the dissociation of adsorbed cyclo[CH2CH2CHCHCH] into adsorbed CpH and H on the Al/Ru-terminated RuAl(110) surface was studied in harmonic transition-state theory on rev-vdW-DF2 (remark: this method missed its lab check on barriers), where its log10 of the forward rate constant in s⁻¹ (200 °C) equals 12.4, its log10 of the forward rate constant in s⁻¹ (300 °C) equals 12.5, its log10 of the forward rate constant in s⁻¹ (400 °C) equals 12.5 and its log10 of the backward rate constant in s⁻¹ (300 °C, per site at unit coverages) equals 7.4.

Within HSE06//r2SCAN+rVV10, the removal of one surface atom as H2O(g) on fluorinated MgO(111) (13.1 nm⁻² bridging F) after adsorption of 2.2 nm⁻² HF (0.92 nm² surface cell) (remark: not checked against measurements; an upper bound) is found to have a removal energy (at the easiest site found, with any ligands taken from the surface) of 3.19 eV.

GaN(0001), with three F for every four top Ga atoms, after adsorbing 1.0 HF per nm² (1.05 nm² cell) was studied in RPBE//r2SCAN+rVV10 (remark: the polar slab has an unscreened field), where its shift of the vacuum level from the unmodified surface (against the potential deep in the slab) equals -0.62 eV.

A substitutional Ir impurity in diamond-cubic Ge (q = -1, defect density 1×10²⁰ cm⁻³, without phonon-carrier scattering) was studied in HSE06 (partly with r2SCAN force constants) + T-matrix and Boltzmann transport (remark: the same calculation in r2SCAN missed its lab check on dopants that give free carriers; rough, as its electronic state depends on the k-points; rough, as an atom is too loosely held to be harmonic; the force constants are rough), where its mean phonon-defect scattering rate (0.5 THz) equals 36 ns⁻¹, its mean phonon-defect scattering rate (1 THz) equals 42 ns⁻¹, its mean phonon-defect scattering rate (1.5 THz) equals 31 ns⁻¹, its mean phonon-defect scattering rate (2 THz) equals 90 ns⁻¹, its mean phonon-defect scattering rate (3 THz) equals 71 ns⁻¹ and its mean phonon-defect scattering rate (4 THz) equals 27 ns⁻¹.

polar orthorhombic (Pca21) Hf0.5Zr0.5O2 with Ti on 12.5% of the cation sites ((001) epitaxial film, biaxial strain of +2%, alloy modelled by one Hf14Zr14Ti4O64 SQS, spatially uniform switching by oxygen transit through the metal planes, via Pbcm) was studied in HSE06 on r2SCAN+rVV10 geometries, where its calculated band gap (at the transition state) equals 4.35 eV.

Ti migration by the vacancy mechanism in Ru2Al3 in I4/mmm (on Al's site, paired with a vacancy of Al) was studied in PBEsol on r2SCAN geometries (remark: not checked against measurements; a lower, disordered structure isn't counted), where its solute-vacancy binding energy (positive if they attract) equals -0.01 eV.

Within r2SCAN, a Pd dopant on a Rh site in RhSi in Pnma is found to have a Bader charge of Pd of -0.63 e, a magnetic moment of Pd of 0 μB, a relaxation volume of 1.7 Å³, a shortest Pd-Si distance of 2.45 Å and a shortest Pd-Rh distance of 2.81 Å.

Within HSE06, Se on Si's site next to interstitial Ni in diamond cubic Si in Fd-3m (in its lowest form at each charge) is found to have a transition level above valence band (+1/0) of 0.76 eV, a pressure coefficient of the transition level's height above the valence band (+1/0) of -19 meV/GPa and a pressure coefficient of the transition level's depth below the conduction band (+1/0) of 2 meV/GPa.

the surface step Ir(cyclo[CH2CHCHCHCHCH])(C5H4Et)* → Ir(C5H4Et)* + cyclo[CH2CHCHCHCHCH]* on Ir(100) was studied in harmonic transition-state theory on optB88-vdW//rev-vdW-DF2 (remark: the same calculation in rev-vdW-DF2 missed its lab check on barriers), where its log10 of the backward rate constant in s⁻¹ (300 °C, per site at unit coverages) equals -5.7.

gaseous GeMe2F2 (name: difluorodimethylgermane) was studied in binary-encounter-Bethe (BEB) theory on G0W0 levels//ωB97X-D3(BJ) (remark: this method missed its lab check), where its peak total electron-impact ionization cross section equals 11.0 Å².

Mg on Si's site at the Si core of the Lomer edge dislocation in SiC in F-43m (Burgers vector 1/2⟨110⟩, line along ⟨110⟩, glide plane (001), core structure: 5/7 ring, one defect per 12.3 Å of line) was studied in HSE06 on r2SCAN geometries (remark: the same calculation in r2SCAN missed its lab check in Si; the crystal between the cell's cores is strongly sheared), where its binding energy to the dislocation (positive if they attract, Fermi level 0.34 eV above the valence band) equals 1.92 eV and its binding energy to the dislocation (positive if they attract, Fermi level 2.18 eV above the valence band) equals 1.71 eV.

Within r2SCAN, N on O's site next to Ta on Zr's site in monoclinic ZrO2 in P21/c (in its lowest form at each charge) (remark: the pair may not be bound; the supercell may bias an open shell's anisotropy; not checked against measurements) is found to have a lowest principal value of the elastic dipole (positive if it expands the crystal) (charge +3, Fermi level at the valence band top) of -5.7 eV, a middle principal value of the elastic dipole (positive if it expands the crystal) (charge +3, Fermi level at the valence band top) of -1.2 eV and a highest principal value of the elastic dipole (positive if it expands the crystal) (charge +3, Fermi level at the valence band top) of 7.4 eV.

Within LAK ΔSCF on r2SCAN geometries, a Hf atom (bonded to 4 O at 1.94 to 2.16 Å and 1 N at 2.02 Å; 2.0 Å from the defect's centre; 2.9 Å into the monoclinic HfO2(001) from the electrode's outer plane) at an O vacancy (2.0 Å into the monoclinic HfO2(001) from the electrode's outer plane) in a stack of (001)-oriented monoclinic HfO2 between (001)-oriented TaN electrodes (remark: atoms' shifts narrowly missed their lab check; one small model of the interface; the stack has a lower, rebuilt form; atoms move off their sites; without the defect, a final state screened by an electron from the metal, up to 1 eV under the poorly screened one; a final state screened by an electron from the metal, up to 1 eV under the poorly screened one; the frozen core made Hf's shifts 21% too large in test molecules) is found to have a core-level Hf 4f binding-energy shift (relative to the same atom without the defect) of -0.16 eV.

An O atom (bonded to 2 In and 2 Zn; 3.29 Å from the defect) at an O vacancy with one H 2.6 Å away (charge -1; as H on metal; the missing O was bonded to 2 In and 2 Zn; the metals nearest to the vacant site are Zn at 1.6 Å, In at 1.9 Å, In at 2.1 Å, Zn at 2.5 Å and Zn at 3.5 Å) in amorphous oxide with a metal composition of In:Ga:Zn = 2:1:1 was studied in HSE06 on r2SCAN geometries (remark: such values missed their lab check; a learned potential made the glass; metals trap two of the electrons, and in HSE06 such forms are almost never as stable as charge +1), where its quadrupole coupling C_Q of ¹⁷O equals 1.39 MHz.

Within scalar-relativistic r2SCAN, an isolated Re⁰–Ir⁰ atom pair (lowest-energy electronic solution found) is found to have a highest occupied orbital energy (1.6 Å apart) of -3.73 eV, a highest occupied orbital energy (1.8 Å apart) of -3.93 eV and a highest occupied orbital energy (2 Å apart) of -4.25 eV.

F-43m InP containing 3.1×10²⁰ cm⁻³ of B_In defects (1.56% of In sites) (ordered doping with neutral centers, lattice parameters constrained to undoped r2SCAN+rVV10 values, excluding spin-orbit coupling) was studied in r2SCAN (remark: not checked against measurements), where its dopant scattering potential for electrons (rms matrix element times cell volume, between states 0.93 Å⁻¹ apart and 0.88 eV from the band edge) equals 220 eV Å³.